Simulation summary

zircon-type O4SiZr, F-Y pair (F_{O}–Y_{Zr}), charge +1, spin 1/2, about C1 symmetry, nucleus: Y with 7 O at 2.15 to 2.62 Å and 1 F at 2.34 Å, part of the defect, 2.62 Å from the atom with the most spin; PBEsol on HSE06 geometries; net spin on the atom (in its Voronoi cell) 0.002 electrons
a-HfSiO4, reaction Si-O + H2S → Si-SH + H-O of one molecule with one Si-O bond, at one 1.66 Å bond picked as typical, with the attacked Si bonded to 4 O, and the leaving O to 1 Si and 2 Hf at angles of 100° and 101° to the bond; r2SCAN+rVV10 (remark: a learned potential made the glass); zero-point correction to the energy of the molecule beside the bond before it reacts (relative to the free gas and the empty glass) 0.10 eV
Ir (Fm-3m), cleavage through a sheet of interstitial H in the (111) plane, 7.82 H per nm² or 1 per 2 primitive cells of the plane, neutral cell, cut between atomic planes 2.22 Å apart; r²SCAN; traction (at a rigid opening of 2.2 Å) 2.68 GPa
a-LaAlO3, reaction Al-O + H2 → Al-H + H-O of one molecule with one Al-O bond, at one 1.78 Å bond picked as typical, with the attacked Al bonded to 4 O, and the leaving O to 2 Al and 1 La at angles of 114° and 122° to the bond; transition-state theory on r2SCAN+rVV10 (remark: not checked against measurements; a learned potential made the glass; other bonds change too; includes the molecule's move from another atom, where it may react more easily; no tunnelling or back reaction); log10 of the prefactor in s⁻¹ (including the zero-point term, 25 °C) 12.2; log10 of the prefactor in s⁻¹ (including the zero-point term, 400 °C) 12.3; log10 of the prefactor in s⁻¹ (including the zero-point term, 900 °C) 12.3
polar orthorhombic Hf0.5Zr0.5O2 (space group 29) with cation-site Ba at 3.12% and compensating O vacancies on 1.56% of the O sublattice, clamped to the polar phase's (001) plane at 0% biaxial strain, in its own lowest orientation, one quasi-random Zr16Hf15BaO63 cell; r2SCAN+rVV10; effective coordination number of Ba 7.0; mean bond length of Ba 2.596 Å; effective coordination number of Hf 6.7; mean bond length of Hf 2.129 Å; effective coordination number of Zr 6.6; mean bond length of Zr 2.144 Å
clean Rh(111) surface, band of the symmetric Rh-N stretch of NH2 bonded to two Rh (2 modes per cell) at the reacting site after the step N2H4 → NH2* + NH2* (N2H4 dissociates at its N-N bond), 1.0 nm² cell; rev-vdW-DF2 (remark: not checked against measurements; the product may have lower forms); infrared intensity (per cell, field normal to the surface) 0.5 km/mol
a-InGaZnO4 at a low density of 5.53 g/cm³, O atom (bonded to 1 In and 2 Ga; 3.16 Å from the defect) at an O vacancy with one H 2.7 Å away (charge -1; as H on metal; the missing O was bonded to 1 Ga and 2 Zn; the metals nearest to the vacant site are Ga at 1.4 Å, Zn at 1.8 Å, Ga at 2.9 Å, Zn at 3.4 Å and Ga at 3.7 Å); HSE06 on r2SCAN geometries (remark: such values missed their lab check; a learned potential made the glass; metals trap two of the electrons, and in HSE06 such forms are almost never as stable as charge +1); quadrupole coupling C_Q of ¹⁷O 5.74 MHz
Ag(111) clean surface, reaction MoCl5 → MoCl4* + Cl* (dissociative adsorption), 1.15 nm² cell; r2SCAN+rVV10 (remark: not checked against measurements); adsorption energy before reaction (negative if bound) -3.13 eV; reaction energy (from the separated reactants to the product) -3.27 eV
amorphous In-Ga-Zn-O (In:Ga:Zn = 1:3:6), O atom (bonded to 1 Ga and 3 Zn at 1.90 to 2.22 Å), defect-free, quenched sample 7; HSE06 on r2SCAN geometries (remark: such values missed their lab check; a learned potential made the glass); quadrupole coupling C_Q of ¹⁷O -3.22 MHz
bare Ru(0001), C atom (in C6H14NSi; bonded to 3 H and C; one of 4 alike) of reacted SiH3(NiPr2) (split into C6H14NSi (on Ru) and 3 × H (on Ru)), coverage 0.99 per nm²; RPBE ΔSCF on r2SCAN+rVV10 geometries (remark: not checked against measurements; other products may be lower; the hole is probably overscreened in this small cell; a charge-transfer final state, so the main line may lie higher); core-level C 1s binding-energy shift (relative to C bonded to 3 H and C in gaseous SiH3(NiPr2), after adding the adsorbate-free surface's work function) -0.73 eV
α-quartz O2Si, Ge-Cu pair (Ge_{Si}–Cu_{i}), charge 0, spin 1/2, about C1 symmetry, nucleus: Si with 4 O at 1.61 to 1.62 Å, 2.78 Å from the atom with the most spin; DD-PBE0 on HSE06 geometries (remark: this charge is never the stable one; the isotropic part lacks core polarization); isotropic ²⁹Si hyperfine coupling a -1.78 MHz; axial ²⁹Si hyperfine coupling b (A∥ = a + 2b) -1.82 MHz
fivefold site of ScF3(100), ligand transfer F* + SiHCl(CH3)2 → Cl* + SiHF(CH3)2, which hands Cl to a top Sc atom (originally bonded to 5 F), 1.62 nm² cell; RPBE//r2SCAN+rVV10 (remark: r2SCAN+rVV10 missed its lab check on barriers; a lower path may exist); activation barrier (from the adsorbed state) 0.87 eV; transition-state energy (relative to the separated reactants) 0.88 eV; reverse barrier (from the adsorbed products) 0.77 eV
monoclinic HfO2, Nb-Sc pair (Nb_{Hf}–Sc_{Hf}), in its lowest form at each charge; DD-r2SCAN (remark: the supercell may bias an open shell's anisotropy; not checked against measurements); slope of the formation energy with tensile biaxial strain in the (001) plane (charge -1, Fermi level at the valence band top) 7 meV/%; slope of the formation energy with tensile strain under uniaxial stress along [100] (charge -1, Fermi level at the valence band top) -39 meV/%
clean InP(110) surface, O atom (in O3Ru; bonded to Ru, and to In of the surface) of reacted RuO4 (split into O3Ru (on In and P) and O (on In and P)), coverage 0.68 per nm²; r2SCAN on r2SCAN+rVV10 geometries (remark: other products may be lower; less sure, as electrons probably drifted into a level that the hole pulls down); Bader charge of O (with the core hole, counting its charge) -0.58 e; adsorbate's gain of Bader electrons with the core hole (which overstates the charge transfer) 0.62
h-BN, N-vacancy pair (N_{B}–Vac_{B}), at the measured lattice, charge +1, spin 1, about C2v symmetry; PBEsol on HSE06 geometries; net spin on all the B atoms 0.36 electrons; net spin on all the N atoms 1.64 electrons
the reaction Ni(Me-amd)2* → Ni(CH3NC(CH3)NCH2)(Me-amd)* + H* on Ni/Si-terminated NiSi(111) precovered with 3.9 I per nm², 1.54 nm² cell, Me-amd: N,N'-dimethylacetamidinate; r2SCAN+rVV10//rev-vdW-DF2 (remark: the same calculation in rev-vdW-DF2 missed its lab check on clean surfaces' barriers; the surface itself rearranges; the layer rearranges into a higher form than its reference, and a lower one may exist; an adsorbed state may be short-lived; it may split as it lands; the barrier may be far too high, as the path may not begin at the reactant's lowest pose); activation barrier from the adsorbed reactant 1.24 eV
fluorinated MgO(111), with 13.1 F per nm², reaction Mg* + 2 F* + CH4(g) → Mg vacancy + MgF(CH3)(g) + HF(g) at a top Mg atom (originally bonded to 3 O and 3 F), 1.22 nm² cell; r2SCAN+rVV10 (remark: this method missed its lab check on which materials etch); overall reaction energy per atom removed 9.20 eV
a-GeS2, reaction S-S + CH3OH → S-OCH3 + H-S of one molecule with one S-S bond, at one 2.05 Å bond picked as typical, with the attacked S bonded to 1 S and 1 Ge, and the leaving S to 1 S and 1 Ge at an angle of 101° to the bond; r2SCAN on r2SCAN+rVV10 geometries (remark: barely checked against measurements; a learned potential made the glass; probably about 0.2 eV too low, to judge by coupled cluster on molecules; the highest of 2 saddles); transition-state energy (relative to the free gas and the empty glass) 2.80 eV; activation barrier (from the molecule's lowest state beside the bond) 2.72 eV
bare Si(100) p(2x2) slab with tilted dimers, one impact of a neutral 35 eV Ar atom, incident along the normal, aimed at a point 0.1 Å from the middle of the widest gap between the top atoms, on a line that passes 2.00 Å from Si 1.4 Å below the top and 0.10 Å from Si 2.7 Å below the top, slab at 0 K; r2SCAN molecular dynamics (remark: not checked against measurements; the slab is thin for this impact; one trajectory, not a mean); kinetic energy of the reflected Ar 0.92 eV; share of its energy that the reflected Ar keeps 2.6 %; kinetic energy of the Si ejected from the back 9.72 eV; exit angle of the Si ejected from the back (from the normal) 6 degrees; exit angle of the reflected Ar (from the normal) 4 degrees; scattering angle of the reflected Ar (from its incident direction) 176 degrees
amorphous In-Ga-Zn oxide (In:Ga:Zn = 3:1:1), In atom (with a share of the trapped electrons; neighbours O at 2.12, 2.13, 2.27 and 2.38 Å; nearest metal Ga at 2.76 Å; 1.62 Å from the defect) at an O vacancy (charge 0; the missing O was bonded to 2 In and 1 Ga; nearest metals In at 1.6 Å, Ga at 1.7 Å, In at 2.2 Å, In at 3.1 Å and Zn at 3.5 Å); HSE06 ΔSCF on r2SCAN geometries (remark: not checked against measurements; a learned potential made the glass); core-level In 3d binding-energy shift (relative to its element's mean in the defect-free film) -0.21 eV
β-Ga2O3, Si-vacancy pair (Si_{Ga}–Vac_{Ga}), charge -2, at a 4-fold site of Ga, Ci but nearly C2h symmetry; PBEsol at r2SCAN's lattice; mean distance from Si to 2 O neighbours (for the defect's Si) 1.756 Å
amorphous In-Ga-Zn-O (In:Ga:Zn = 1:1:2), O atom (bonded to 1 Ga and 3 Zn at 1.87 to 2.14 Å), defect-free, quenched sample 7; r²SCAN (remark: such values missed their lab check; a learned potential made the glass); quadrupole coupling C_Q of ¹⁷O -2.21 MHz; field-gradient asymmetry η 0.64
rutile O2Sn, Al-F pair (Al_{Sn}–F_{O}), charge +1, spin 1/2, about Cs symmetry, nucleus: F with 2 Sn at 2.18 to 2.19 Å and 1 Al at 2.21 Å, part of the defect, 2.98 Å from the atom with the most spin; PBEsol on HSE06 geometries; net spin on the atom (in its Voronoi cell) 0.000 electrons
zinc-blende GaP (F-43m), substitutional Ni on the Ga site, in its lowest form at each charge; DD-r2SCAN (remark: not checked against measurements); transition level above valence band (-1/-2) 1.71 eV; pressure coefficient of the transition level's height above the valence band (-1/-2) -10 meV/GPa; pressure coefficient of the transition level's depth below the conduction band (-1/-2) -8 meV/GPa [experimental value: GaP (F-43m): defect level above the valence band = 1.55 eV (for Ni, double acceptor (-/=))]
reaction Al(CH3)2Cl* → Al(CH3)Cl* + CH3* on Al-terminated RuAl(100) precovered with 2.5 (EtCp) per nm², 1.61 nm² cell; optB88-vdW//rev-vdW-DF2 (remark: the same calculation in rev-vdW-DF2 missed its lab check on clean surfaces' barriers; the barrier may be too high, as the path starts above the reactants' lowest state; the saddle has no imaginary mode on a rigid slab; the layer rearranges into a higher form than its reference, and a lower one may exist; the search may have missed a lower arrangement of the layer); activation barrier from the adsorbed reactant 0.85 eV; energy of the transition state relative to the gas-phase reactant -0.05 eV
alpha-Al2O3 (R-3c), La on Al's site next to a vacancy of O, charge -1, spin 1/2, about C1 symmetry, nucleus: Al with 5 O at 1.87 to 2.06 Å, 2.96 Å from the atom with the most spin; HSE (remark: the isotropic part lacks core polarization); isotropic ²⁷Al hyperfine coupling a -45.8 MHz; axial ²⁷Al hyperfine coupling b (A∥ = a + 2b) 1.73 MHz
Pt (Fm-3m), Os on Pt's site at the coherent twin boundary on (111); PBEsol on r2SCAN geometries (remark: not checked against measurements; the reference site may not be converged); segregation energy (on the site nearest the fault plane, negative if bound) -0.030 eV
Ni(dmap)2 adsorbed on Al/Ni-terminated NiAl(110) precovered with 21.9 Ni per nm², 1.64 nm² cell, dmap: 1-dimethylamino-2-propoxide; r2SCAN+rVV10//rev-vdW-DF2 (remark: the same calculation in rev-vdW-DF2 missed its lab check on clean surfaces; may include the slab's own magnetism); adsorption energy (negative if bound) -3.66 eV
CH3CH2OH* → CH3CH2O* + H* on Mo(110) precovered with 5.3 I/nm², 1.12 nm² cell; r2SCAN+rVV10//rev-vdW-DF2 (remark: the same calculation in rev-vdW-DF2 missed its lab check on clean surfaces' barriers; the layer rearranges into a higher form than its reference, and a lower one may exist); activation barrier from the adsorbed reactant 0.54 eV; reverse activation barrier from the separately adsorbed products 1.63 eV; energy of the transition state less that on the clean surface, both relative to the gas 0.39 eV
interstitial hydrogen close to the interface of a-HfO2 on 1L WSe2, 5.6 Å into the amorphous HfO2 from interface 2, bonded to 1 O at charge +1, bonded to 3 Hf at charge -1; HSE06+D3(BJ) (remark: one site in one model); net spin moment (charge state -1) 0.00 μB; length of the H atom's shortest bond, to Hf (charge state -1) 2.142 Å; intrinsic atomic orbital (IAO) charge of the H atom (charge state -1) -0.31 e
bixbyite In2O3 (Ia-3), C on O's site next to Ga on In's site, charge +2, C1 symmetry, local vibrational mode: the 2nd highest of 3 found about its light atoms; r²SCAN (remark: its lab check passed, but had no case like this); harmonic wavenumber 1390 cm-1; harmonic wavenumber (¹³C in place of ¹²C at the defect's C) 1357 cm-1
inward hopping of F at the Si termination of PtSi(011), axes b < a < c, 1.3 F atoms/nm², from its most stable site up to 2.37 Å deep to that 2.37 to 4.73 Å deep; rev-vdW-DF2 (remark: not checked against measurements); overall barrier (without zero-point energy) 1.81 eV; zero-point correction to the barrier -0.01 eV; rate prefactor (300 °C) 4.5e+12 s⁻¹